PBEsol gives the (001) surface plane of gamma-LiAlO2 (6.3 Å slab) a valence band maximum below the vacuum level of 6.37 eV.

PBE gives a neutral V(Pb) center in intermetallic Au2Pb [Fd-3m, no. 227] (periodic cell with 24 atoms) an average outward displacement of the defect's nearest neighbors of -0.070 Å and a maximum atomic displacement in the host lattice of 0.452 Å.

MACE-MPA-0 (machine-learned potential) gives HfRhSi [P-62m] an isotropic shear modulus μ (Hill approximation) of 86.47 GPa, an E_VRH of 225.4 GPa, an elastic stiffness constant C11 of 293.0 GPa, an elastic stiffness constant C12 of 122.1 GPa, an elastic stiffness constant C13 of 157.3 GPa and an elastic stiffness constant C33 of 261.5 GPa.

r2SCAN predicts that a neutral C vacancy in Si3C [Imm2] (40-atom cell) has a D(E) averaged from about 0.4 eV below to about 0.4 eV above EF of 0.098 states/eV per atom.

LDA predicts that the (11-20) surface plane of CuPt-ordered In0.5Ga0.5P (8.0 Å slab) has a conduction band minimum below the vacuum level of 4.23 eV.

LDA gives ordered NbWSe3.5Te0.5 [Cm, no. 8] a volume of 20.7 Å^3/atom.

rev-vdW-DF2 predicts that Sb substituting for Ta in Ta4Nb2N3 [C2/m] (25% Sb) has a D(E) averaged from about 0.4 eV below to about 0.4 eV above EF of 0.351 states/eV per atom.

PBEsol gives AlInO3 (aluminum indium oxide) [R3c, no. 161] a static dielectric constant ε0 of 13.4.

PET-OMAD-S (machine-learned potential) gives ordered In0.2Ga0.4Al0.4As [Cm, no. 8] an isotropic shear modulus μ (Hill approximation) of 33.11 GPa, an E_VRH of 84.36 GPa, a Poisson's ratio (Voigt–Reuss–Hill average) of 0.274, an empirical Vickers hardness estimate of 4.999 GPa, a longitudinal wave velocity of the polycrystalline aggregate of 4.725 km s⁻¹ and an aggregate shear-wave velocity VS of 2.636 km s⁻¹.

MACE-MPA-0 (machine-learned potential) predicts that a neutral V(Sc) center (site 3 of 3) in ordered Sc0.6In0.2Ga0.2N [Cm, no. 8] (supercell size: 30 atoms, reference: pure elements) has an E_form of 7.03 eV.

r2SCAN gives a freestanding sheet of CuI (copper iodide) [P3m1, no. 156] (2-layer stack) a mh* (harmonic average over directions) of 0.581 mₑ.

PBEsol gives a freestanding sheet of InSe (indium selenide) an average two-dimensional elastic modulus E2D of 50.01 N/m.

PBEsol predicts that the (100) surface plane of intermetallic Lu2Pd2Pb [P4/mbm, no. 127] (7.7 Å slab) has an E_vac − EF of 3.62 eV.

r2SCAN predicts that the (100) surface plane of tetragonal rutile VO2 (4.5 Å slab) has a D(E) averaged from about 0.2 eV below to about 0.2 eV above EF of 0.953 states/eV per atom.

PBE gives MgSnGeO5 [Amm2, no. 38] (remark: doubtful) a mh* (harmonic average over directions) of 3.128 mₑ.

r2SCAN predicts that the (101) surface of L10 NiFe [P4/mmm] (12.3 Å film) (remark: doubtful: it includes the strain energy of another functional's geometry) has a surface energy σ of 2.33 J/m^2.

PBEsol gives HfWSn2Si4O16 [P-4m2, no. 115] a D(E) averaged from about 0.4 eV below to about 0.4 eV above EF of 0.211 states/eV per atom and a ΔE_mix vs. I-4m2 HfSnSi2O8 and I-4m2 WSnSi2O8 of 3.837 meV per atom.

PBE gives the (11-20) surface plane of In2CS [R3m, no. 160] (3.8 Å slab) a surface energy σ of 0.61 J/m^2.

PBE predicts that the (11-20) surface of LaYSb2 [R-3m] (4.5 Å film) has a mean NN distance of 3.009 Å, a film thickness (nucleus to nucleus) of 2.489 Å and a shortest interatomic distance d_min of 2.977 Å.

PBEsol gives the (11-20) surface plane of intermetallic CoFe [P-6m2, no. 187] (3.6 Å slab) a mean NN distance of 2.355 Å, a film thickness (nucleus to nucleus) of 2.520 Å and a shortest interatomic distance d_min of 2.343 Å.

Measurements on CuCl (F-43m) find a shear modulus of 8.9 GPa, a Young's modulus of 24.8 GPa, a C11 of 45.4 GPa (cubic, single crystal, 298 K), a C12 of 36.2 GPa (sphalerite, 300 K), a C44 of 15.7 GPa (cubic ZnS structure) and a Poisson's ratio of 0.396 (zincblende, Hill average from single-crystal stiffnesses, ultrasonic pulse). PBEsol gives zinc-blende CuCl [F-43m] an isotropic shear modulus μ (Hill approximation) of 10.16 GPa, an E_VRH of 28.92 GPa, an elastic stiffness constant C11 of 70.00 GPa, an elastic stiffness constant C12 of 58.64 GPa, an elastic stiffness constant C44 of 15.00 GPa and a Poisson's ratio (Voigt–Reuss–Hill average) of 0.423.

r2SCAN predicts that CdGeN2 [P3m1] (under +1% of biaxial strain in the (0001) plane (on the ordered crystal's own axes)) (remark: doubtful) has a D(E) averaged from about 0.4 eV below to about 0.4 eV above EF of 0.109 states/eV per atom.

r2SCAN predicts that CSi5 [C2/m, no. 12] has a volume of 17.1 Å^3/atom.

LAK predicts that the (100) surface plane of trirutile-type MgBi2O6 (4.9 Å slab) (remark: doubtful: it includes the strain energy of another functional's geometry) has a surface energy σ of 1.19 J/m^2.